When the first intermediate in the wet HF/H$_{3}$O⁺ etch of SiCN, cleaving the Si-N bond of the cluster model SiF$_{3}$-N(CH$_{3}$)$_{2}$ in aqueous solution (3 further explicit waters, etchant at 1 mol/L, its parts already together, associative path; at this point: adduct) is calculated with B3LYP-D4/C-PCM, the Si(central)–N(leaving) bond length is 1.939 angstrom.
We ran B3LYP-D4/C-PCM on the second TS of Si-N bond scission by HF in aqueous solution (Si(OH)$_{3}$-NHSiH$_{3}$ cluster model of silicon nitride) (6 further explicit waters, etchant at 1 mol/L, associative path; at this point: Si-N breaks) and found that its Si(central)–N(leaving) bond length is 2.886 angstrom and its absolute value of the imaginary frequency is 49 cm-1.
We ran B3LYP-D4/C-PCM on the third transition structure along the Si–N scission pathway for the aqueous reaction of OH⁻ with silicon nitride modeled as a Si(OH)$_{3}$-NHSiH$_{3}$ cluster (1 further explicit water, etchant at 1 mol/L, associative path; at this point: Si-N breaks and H transfer) and found that its Si(central)–N(leaving) bond length is 2.176 angstrom and its absolute value of the imaginary frequency is 777 cm-1.
We ran B3LYP-D4/C-PCM on the second transition state in the aqueous cleavage of the Si-N bond of SiF3-N(SiH3)2 (a cluster model of silicon nitride) by acid hydrolysis with H3O⁺ (2 further explicit waters, etchant at 1 mol/L, associative path; at this point: H transfer) and found that its Si(central)–N(leaving) bond length is 1.782 angstrom and its absolute value of the imaginary frequency is 1018 cm-1.
We ran B3LYP-D4/C-PCM on the first transition state for NH$_{3}$-assisted hydrolysis of the Si–N bond in Si(CH$_{3}$)$_{3}$-NHSiH$_{3}$ (SiCN cluster model) in aqueous solution (3 further explicit waters, etchant at 1 mol/L, associative path; at this point: Si-O forms) and found that its Si(central)–N(leaving) bond length is 1.869 angstrom, its absolute value of the imaginary frequency is 124 cm-1, its forming Si–O bond distance is 2.304 angstrom and its entering group–reaction centre–leaving group angle is 174 °.
When the third transition state in the aqueous cleavage of the Si-N bond of Si(NH2)3-NH2 (a cluster model of silicon nitride) by OH⁻ (1 further explicit water, etchant at 1 mol/L, associative path; at this point: Si-N breaks) is calculated with B3LYP-D4/C-PCM, the Si(central)–N(leaving) bond length is 2.724 angstrom and the absolute value of the imaginary frequency is 109 cm-1.
When the gas-phase protolysis SiH(N(CH3)2)3 + HCOOH → SiH(N(CH3)2)2(OCHO) + HN(CH3)2 is calculated with ωB97X-D3(BJ), the reacting Si-N bond length in reactant 1 is 1.72 angstrom, the Mayer bond order (MBO) of the reactive Si–N bond in the first reactant is 1.14, the Hirshfeld atomic charge on silicon in reactant 1 is 0.41 e, the length of the reacting H–O bond in the second reactant is 0.97 angstrom and the H–O Mayer bond order in the second reactant (reacting bond) is 0.95.
We ran B3LYP-D4/C-PCM on the third intermediate in the aqueous cleavage of the Si-N bond of Si(OSiH3)(NH2)2-NHSiH3 (a cluster model of silicon oxynitride) by HF with HCl (3 further explicit waters, etchant at 1 mol/L, its parts already together, associative path; at this point: adduct) and found that its Si(central)–N(leaving) bond length is 1.927 angstrom, its new-bond length d(Si–F) is 1.703 angstrom and its bond angle between the newly attached and departing groups is 179 °.
When the transition state of the first step of aqueous silicon–nitrogen bond cleavage by HF$_{2}$⁻ in the silicon nitride model compound Si(OH)$_{3}$–NH$_{2}$ (4 further explicit waters, etchant at 1 mol/L, associative path; at this point: Si-F forms) is calculated with B3LYP-D4/C-PCM, the Si(central)–N(leaving) bond length is 1.879 angstrom, the absolute value of the imaginary frequency is 126 cm-1, the forming Si–F bond distance is 2.413 angstrom and the entering group–reaction centre–leaving group angle is 176 °.
When the intermediate in the aqueous cleavage of the Si-N bond of Si(OH)3-N(CH3)SiH3 (a cluster model of SiCN) by HF (3 further explicit waters, etchant at 1 mol/L, associative path; at this point: adduct) is calculated with B3LYP-D4/C-PCM, the Si(central)–N(leaving) bond length is 1.970 angstrom, the new-bond length d(Si–F) is 1.711 angstrom and the bond angle between the newly attached and departing groups is 178 °.
We ran B3LYP-D4/C-PCM on the fourth transition state in the aqueous cleavage of the Si-N bond of SiF3-NHSi(OH)3 (a cluster model of silicon nitride) by acid hydrolysis with H3O⁺ (3 further explicit waters, etchant at 1 mol/L, associative path; at this point: Si-N breaks) and found that its Si(central)–N(leaving) bond length is 2.584 angstrom and its absolute value of the imaginary frequency is 60 cm-1.
When the gas-phase reaction Si(CH3)2(N(CH3)2)2 + Si(NH2)(OSiH3)3 → Si(CH3)2(NH2)(N(CH3)2) + Si(OSiH3)3(N(CH3)2) (second reactant: a molecular model of an amino group on oxide; surface modeled: silicon oxynitride) is calculated with ωB97X-D3(BJ), the distance between the newly bonded Si and N atoms in the first product is 1.73 angstrom, the Si–N Mayer bond order in the first product (new bond) is 1.18, the q_Si (Hirshfeld, product 1) is 0.43 e, the distance between the newly bonded Si and N atoms in the second product is 1.69 angstrom, the Mayer bond order between the newly bonded Si and N atoms in the second product is 1.21 and the reaction-site Si charge in product 2 (Hirshfeld partitioning) is 0.57 e.
We ran B3LYP-D4/C-PCM on the initial intermediate in the scission of the Si-N bond of Si(NH$_{2}$)$_{2}$(OH)-NHSiH$_{3}$, a molecular model of silicon nitride, by HF(aq) (6 further explicit waters, etchant at 1 mol/L, associative path; at this point: adduct) and found that its Si(central)–N(leaving) bond length is 1.731 angstrom.
We ran B3LYP-D4/C-PCM on the first transition state in the aqueous cleavage of the Si-N bond of SiH(OH)2-NHSiH3 (a cluster model of silicon nitride) by H2F3⁻ (3 further explicit waters, etchant at 1 mol/L, associative path; at this point: Si-F forms and H transfer) and found that its Si(central)–N(leaving) bond length is 1.893 angstrom, its absolute value of the imaginary frequency is 136 cm-1, its forming Si–F bond distance is 2.382 angstrom and its entering group–reaction centre–leaving group angle is 170 °.
We ran ωB97X-D3(BJ) on the reactant complex of the gas-phase ligand exchange Zr(N(CH3)2)4 + SiH2Cl2 → Zr(N(CH3)2)3Cl + SiH2ClN(CH3)2 (multiplicity = 1) and found that its Si–N separation for the bond created by the reaction is 1.80 angstrom and its bond order (Mayer) of the Si–N bond formed on going from reactants to products is 0.89.
When the first transition state in the aqueous cleavage of the Si-N bond of Si(OPO(OH)2)(OH)2-NHSiH3 (a cluster model of nitride in phosphoric acid) by HF with HCl (3 further explicit waters, etchant at 1 mol/L, its parts already together, associative path; at this point: Si-F forms and H transfer) is calculated with B3LYP-D4/C-PCM, the Si(central)–N(leaving) bond length is 1.821 angstrom, the absolute value of the imaginary frequency is 178 cm-1, the forming Si–F bond distance is 2.374 angstrom and the entering group–reaction centre–leaving group angle is 173 °.